Computed values

diffusion of the Al self-interstitial along the metastable form of the coincidence interface of IrAl(110) with O-terminated α-quartz SiO2(0001), domain-matched at 10:6 surface unit cells, 0° twist, SiO2 carrying strains of 1.4% and -0.6%; r2SCAN (remark: this method missed its lab check; an idealized interface; the clean interface may be only metastable); segregation energy from the same defect in bulk IrAl (negative if bound) -10.84 eV
polar orthorhombic (Pca21) Hf0.5Zr0.5O2 with Sc on 6.25% of the cation sites and F on 3.12% of the anion sites, unstressed, a single quasi-random Hf15Zr15Sc2O62F2 supercell, uniform P reversal in which polar and spacer layers trade places; r2SCAN+rVV10 (remark: this method missed its lab check; another path to the same state is lower; real films switch at far lower fields); intrinsic coercive field from the path's steepest slope (forward) 18.0 MV/cm; intrinsic coercive field from the path's steepest slope (backward) 13.4 MV/cm
gaseous ReF6⁺, singlet, cation of: rhenium hexafluoride; ωB97X-D3(BJ); zero-point energy 0.442 eV; lowest harmonic wavenumber 139 cm-1; highest harmonic wavenumber 848 cm-1
gamma-indium monoselenide, molybdenum interstitial defect; r2SCAN+rVV10 with HSE06 band edges (remark: a lower state may be missing; such peaks were too low in GaN); emission peak if radiative (hole capture at charge +1) 0.56 eV
amorphous indium gallium zinc oxide with an atomic ratio of In:Ga:Zn = 1:1:2, Zn atom (bonded to 4 O; to 5 O without the defect; 2.18 Å from the defect) at an O vacancy holding one H (charge -1; as H on metal; the missing O was bonded to 1 In, 1 Ga and 2 Zn; nearest metals In at 1.7 Å, In at 2.1 Å, Zn at 2.2 Å, Ga at 2.7 Å and Zn at 3.2 Å); HSE06 on r2SCAN geometries (remark: such values missed their lab check; a learned potential made the glass; metals trap two of the electrons, and in HSE06 such forms are almost never as stable as charge +1; includes a lasting rearrangement of the glass); quadrupole coupling C_Q of ⁶⁷Zn 42.7 MHz
CH2CH adsorbed on Al/Ni-terminated NiAl(110); RPBE//rev-vdW-DF2 (remark: the same calculation in rev-vdW-DF2 missed its lab check); formation energy (against CH4(g) and H2(g)) 3.17 eV
aqueous cleavage of the Si-O bond of Si(OH)-O at a corner of the cage Si4O6, whose other corners bear H (a cluster model of SiO2) by water, 3 additional explicit water molecules, pure water, associative mechanism; LC-ωPBE-D3(BJ)/SMD//B3LYP-D4 (remark: this method missed its lab check); Gibbs energy barrier at 25 °C (largest rise from the reactants or any minimum reached first) 61.4 kJ/mol; log10 of the Eyring rate per bond in s⁻¹ (25 °C, in pure water) 2.0
amorphous indium gallium zinc oxide with an atomic ratio of In:Ga:Zn = 3:1:2, O atom (bonded to 2 In and 2 Zn; 3.43 Å from the defect) at interstitial H (charge -1; as a hydroxyl; nearest metals Ga at 2.4 Å, In at 2.6 Å, In at 2.7 Å, Zn at 3.3 Å and In at 3.6 Å); LAK on r2SCAN geometries (remark: such values missed their lab check; a learned potential made the glass; it may ionize in a larger cell; metals trap two of the electrons, and in HSE06 such forms are almost never as stable as charge +1); quadrupole coupling C_Q of ¹⁷O 1.88 MHz
hcp cobalt in P63/mmc, hexagonal, gold at a substitutional site; PBEsol (remark: the same calculation in RPBE missed its lab check); lowest principal value of the elastic dipole (positive if it expands the crystal) 10.6 eV; middle principal value of the elastic dipole (positive if it expands the crystal) 11.3 eV; highest principal value of the elastic dipole (positive if it expands the crystal) 11.3 eV
H at an interstitial site in amorphous In-Zn oxide (In:Zn = 5:1 at. ratio), simulation cell of 174 atoms, sample ID 5, Fermi level at the conduction band bottom, energies vs. ½H2; HISS (remark: a learned potential made the glass; not checked against measurements); formation energy at the most stable site (charge +1) -1.34 eV; formation energy at the most stable site (charge -1, counting only the hydride at -1) 0.47 eV
Rh in Fm-3m, Be on Rh's site at the top of the slip by 1/6[11-2] on (111); PBEsol on r2SCAN geometries (remark: not checked against measurements); segregation energy (on the site nearest the fault plane, negative if bound) -0.103 eV
HCN adsorbate on CoSi2(111), Si-terminated; r2SCAN+rVV10//rev-vdW-DF2 (remark: the same calculation in rev-vdW-DF2 missed its lab check); adsorption energy (negative if bound) -1.62 eV; formation energy (against CH4(g), NH3(g) and H2(g)) 1.96 eV
Ba3Hg10In in Immm, orthorhombic, r2SCAN-optimized geometry with lattice parameters a < b < c; r2SCAN; ballistic conductance per area (across the (111) plane) 0.281 ×10¹⁵ S/m²
bond scission in Mo(NH2)F* to give MoF* and NH2* on a β-Mo2N(001) slab terminated by Mo and N atoms; rev-vdW-DF2; Mo-N distance in the transition state (breaking bond) 2.95 Å; magnitude of the transition state's imaginary frequency (rigid slab) 160 cm-1; net Bader charge on the adsorbate in the transition state -0.45 e; zero-point correction to the forward barrier -0.05 eV
CsCl-type HfOs, structure optimized with r2SCAN; HSE06 + Boltzmann transport with a constant mean free path (remark: the same calculation in r2SCAN missed its lab check); ordinary weak-field Hall coefficient at 295 K (negative if electron-like) 8.02 ×10⁻¹⁰ m³/C
N at the coherent interface of Rh(111) with Ru(0001), one solute atom per 0.75 nm², matched at 1:1 surface cells, rotated by 0°, Ru strained by -0.6% and -0.6%; r2SCAN (remark: not checked against measurements; an idealized interface, with no sites tried inside the Ru; the host has moments that may be an artifact; the conductor would break within itself first); free-surface segregation energy from an interstitial site in bulk Rh (negative if bound) (solute on the Ru fracture surface) -2.92 eV
wurtzite AlN with 16.7% Mg and 16.7% Zr on the cation sublattice, (0001) epitaxial film, -1% biaxial strain, alloy modeled by one Al32Mg8Zr8N48 SQS; r2SCAN (remark: the same calculation in HSE06 missed its lab check); calculated band gap (counting any defect levels) 2.45 eV
tungsten carbide in P-6m2, hexagonal, diffusion of interstitial oxygen, along [001], the fastest diffusion direction, p(H2O) = p(H2) = 1 bar, assuming a dilute solution and no compound formation; r2SCAN+rVV10 + harmonic transition-state theory on rescaled r2SCAN geometries and vibrations (remark: not checked against measurements; a lower path may have been missed); log10 of the permeability in atoms/(m s) (100 °C) -75.7; log10 of the permeability in atoms/(m s) (400 °C) -32.7; log10 of the permeability in atoms/(m s) (800 °C) -12.6
low-density amorphous InGaZnO4 (4.75 g/cm³), Zn atom (neighbours O at 1.84, 1.86 and 1.89 Å; nearest metal Zn at 2.71 Å; 2.8 Å from the defect) at an O vacancy (charge +2; the missing O was bonded to 1 Ga and 2 Zn; nearest metals Ga at 2.5 Å, Zn at 2.8 Å, Zn at 2.9 Å, In at 3.0 Å and Ga at 3.7 Å); LAK ΔSCF on r2SCAN geometries (remark: not checked against measurements; a learned potential made the glass; without the cell's charged background, about 0.2 eV higher per unit of positive charge); core-level Zn 2p binding-energy shift (relative to its element's mean in the defect-free film) 0.89 eV
P42/nmc tetragonal ZrO2, Al on 6.25% of cation sites, compensating O vacancies on 1.56% of O sites, in-plane lattice fixed to the polar phase's (111) plane at 0% biaxial strain, most stable orientation of this phase, one Zr30Al2O63 special quasirandom structure; r2SCAN (remark: not checked against measurements); shortest edge of the pseudocubic cell 5.082 Å; middle edge of the pseudocubic cell 5.090 Å; longest edge of the pseudocubic cell 5.244 Å
β-Si3N4(0001) with 6.0 Cl and 6.0 NH per nm², recoil ejection of Cl from the surface, Cl knocked outward at 0° to the surface normal, no atom higher, 1 Cl-Si bond to the substrate, 1.50 nm² supercell at 0 K; r2SCAN molecular dynamics (remark: not checked against measurements; the fragment may still share charge with the slab where its flight was stopped); threshold recoil energy 5.58 eV; ratio of the threshold recoil energy to the frozen-atom removal energy 1.15
gas-phase dissociative electron attachment e⁻ + TaCl4(OtBu) → TaCl3(OtBu)⁻ + Cl; ωB97M-V//ωB97X-D3(BJ) (remark: not checked against measurements; far from the other functionals; spin-contaminated); thermochemical threshold energy at 0 K 2.29 eV
wurtzite aluminum nitride, magnesium interstitial defect, defects of charge +2, no scattering by free electrons or holes, mean over crystal directions; HSE06 (partly with r2SCAN force constants) + T-matrix and Boltzmann transport (remark: the same calculation in r2SCAN missed its lab check on dopants that give free carriers; the defect's scattering is probably a little low); threshold defect concentration (lowering the lattice thermal conductivity at 300 K by 10%) 7.8e+18 cm⁻³; threshold defect concentration (lowering the lattice thermal conductivity at 300 K by 50%) 1.3e+20 cm⁻³
amorphous indium gallium zinc oxide with an atomic ratio of In:Ga:Zn = 2:3:1, Ga atom (neighbours O at 1.84, 1.86, 1.87, 1.88 and 2.14 Å; nearest metal Zn at 3.05 Å; 2.36 Å from the defect) at interstitial H (charge +1; as a hydroxyl; nearest metals Ga at 2.4 Å, In at 2.4 Å, Zn at 2.5 Å, Ga at 2.6 Å and Ga at 2.9 Å); r2SCAN (remark: not checked against measurements; a learned potential made the glass; without the cell's charged background, about 0.2 eV higher per unit of positive charge; with the core hole its sign may differ); initial-state Ga 1s binding-energy shift (relative to its element's mean in the defect-free film) 0.08 eV; initial-state Ga 1s binding-energy shift (relative to the same atom without the defect) 0.61 eV
amorphous indium gallium zinc oxide with an atomic ratio of In:Ga:Zn = 3:2:1, Ga atom (bonded to 6 O at 1.92 to 2.17 Å), defect-free, melt-quenched sample 2; LAK on r2SCAN geometries (remark: such values missed their lab check; a learned potential made the glass); quadrupole coupling C_Q of ⁷¹Ga -6.8 MHz
In(OH)2(H2O)–AsH2 + H2O (aqueous In–As cleavage assisted by NH3, InAs cluster model), 1 M etchant, 3 more waters treated explicitly, bond from the metal to the incoming group forms first; PBE0-D3(BJ)/SMD//B3LYP-D4 (remark: this method missed its lab check; in ωB97M-V/SMD it lies below a neighboring minimum, so is no barrier from that side; includes the metal's uptake of water; the metal may hold too few waters); Gibbs energy of the fourth transition state relative to the separated reactants (In-As breaks, 25 °C) 44.4 kJ/mol
the gas-phase dissociative electron attachment e⁻ + WHCl → WCl + H⁻; r2SCAN-D4//ωB97X-D3(BJ) (remark: not checked against measurements); thermochemical threshold energy at 0 K 2.28 eV
the aqueous cleavage of the Al-O bond of Al(OH)F(H2O)-OAl(OH)2(H2O) (a cluster model of Al2O3) by H3PO4, 3 further explicit waters, etchant at 1 mol/L, a path on which the metal first binds the new group; ωB97M-V/C-PCM//B3LYP-D4 (remark: this method missed its lab check; the change with temperature is unreliable; the metal has fewer neighbors than in many solids, so may react far more easily than its film; the metal may hold too few waters; ωB97M-V's barriers on metals are below measured ones; forms with a further bridge, which can be much lower, were left out); log10 of the Eyring rate per bond in s⁻¹ (80 °C, 1 mol/L of etchant) 6.2; log10 of the Eyring rate per bond in s⁻¹ (160 °C, 1 mol/L of etchant) 7.6
the gas-phase dissociative ionization e⁻ + Mg(NHMe)2 → Mg(NHMe)⁺ + NHMe + 2 e⁻; ωB97M-V//ωB97X-D3(BJ) (remark: not checked against measurements); thermochemical threshold energy at 0 K 10.14 eV
4H-SiC in P63mc, B on C's site next to interstitial O, 4H polytype, charge +2, spin 1/2, on the quasi-cubic site of C, about Cs symmetry, nucleus: Si with 4 C at 1.85 to 1.89 Å, 4.46 Å from the atom with the most spin, mean of 2 alike; HSE06 (remark: the isotropic part lacks core polarization); principal ²⁹Si hyperfine value (smallest in size) -3.37 MHz; principal ²⁹Si hyperfine value (middle in size) -3.56 MHz; principal ²⁹Si hyperfine value (largest in size) -10.2 MHz
a-In2O3 with interstitial O, where at net charge 0 the defect is a peroxide dumbbell, its two O ends bound to In at 2.13/2.21 Å and 2.18/2.28 Å respectively; r2SCAN (remark: a learned potential made the glass; not checked against measurements, and a related check on crystals missed; one site in one model); transition level above valence band (0/-2) 0.89 eV
Ta2AlC MAX phase in P63/mmc, hexagonal; PBEsol + Boltzmann transport (remark: the same calculation in r2SCAN missed its lab check); phonon-limited resistivity at 295 K (along a) 9.60 μΩ cm; phonon-limited resistivity at 295 K (along c) 47.2 μΩ cm; phonon-limited resistivity at 295 K (averaged over directions) 13.1 μΩ cm